Computed values

- ZnSiO3 (space group Pbca): DFT (r2SCAN) compression modulus 65 GPa; vs experiment: ZnSiO3 (ilmenite): bulk modulus 216 GPa (K' assumed 4, static compression XRD)
- monoclinic GeSi$_2$O$_6$ (space group No. 15): DFT (r2SCAN) compression modulus 25 GPa
- Cr2C (space group Pnnm): DFT (PBEsol) compression modulus 301 GPa
- monoclinic Cs$_2$Mg(SeO$_4$)$_2$·6H$_2$O (space group No. 14): DFT (r2SCAN) compression modulus 24 GPa
- Sr4Ta3O10 (space group I4/mmm): DFT (r2SCAN) compression modulus 172 GPa
- tetragonal Ir$_4$LaGe$_6$ (space group No. 121): DFT (r2SCAN) compression modulus 162 GPa
- monoclinic Tc$_3$Zr$_2$Si$_4$ (space group No. 15): DFT (r2SCAN) compression modulus 205 GPa
- triclinic WSn$_8$Ga$_7$F$_{40}$ (space group No. 2): DFT (r2SCAN) compression modulus 25 GPa
- hexagonal InPdEr (space group No. 189): DFT (r2SCAN) compression modulus 100 GPa
- tetragonal SnAlAgS$_4$ (space group No. 91): DFT (r2SCAN) compression modulus 79 GPa
- monoclinic Hg$_2$Ge$_2$Sb$_3$P (space group No. 5): r2SCAN+rVV10 compression modulus 55 GPa
- monoclinic Bi$_3$Ba (space group No. 12): DFT (r2SCAN) compression modulus 27 GPa
- Rb3Mg2Br7 (space group I4/mmm): r2SCAN+rVV10 compression modulus 24 GPa
- orthorhombic Zr$_4$YN$_6$ (space group No. 63): r2SCAN+rVV10 compression modulus 221 GPa
- cubic ZnOsSc$_2$ (space group No. 225): DFT (r2SCAN) compression modulus 129 GPa
- Pd2Si (space group P-62m): DFT (r2SCAN) compression modulus 192 GPa
- monoclinic Sc$_4$C$_2$I$_5$ (space group No. 12): r2SCAN+rVV10 compression modulus 34 GPa
- orthorhombic MoGd$_3$O$_7$ (space group No. 19): r2SCAN+U compression modulus 125 GPa
- BiPd2Te3 (space group P-3m1): r2SCAN+rVV10 compression modulus 62 GPa
- Bi2MgMnO6 (space group R3): r2SCAN+U compression modulus 114 GPa
- hexagonal Ga$_2$Rh$_3$Ba (space group No. 191): DFT (r2SCAN) compression modulus 127 GPa
- Pr2NiIr3 (space group R-3m): DFT (r2SCAN) compression modulus 175 GPa
- cubic GaCo$_2$Ge (space group No. 225): DFT (r2SCAN) compression modulus 182 GPa
- cubic Cu$_7$Rh (space group No. 225): DFT (r2SCAN) compression modulus 176 GPa